First-principles data

Task: estimate the transition-state theory with Eckart tunneling on PBE0-D3(BJ)//ωB97X-D3(BJ) result for Cu(dmap)2 + OH → Cu(CH3N(CH3)CH2C(CH3)O)(dmap) + H2O in the gas phase (dmap: 1-dimethylamino-2-propoxide) (remark: not checked against measurements; spin-contaminated; overstated, as the saddle lies below the reactants).
Answer: log10 of the rate constant in cm³ molecule⁻¹ s⁻¹ (100 °C, high-pressure limit) -9.3, log10 of the rate constant in cm³ molecule⁻¹ s⁻¹ (200 °C, high-pressure limit) -9.3, log10 of the rate constant in cm³ molecule⁻¹ s⁻¹ (300 °C, high-pressure limit) -9.6 and log10 of the rate constant in cm³ molecule⁻¹ s⁻¹ (400 °C, high-pressure limit) -10.0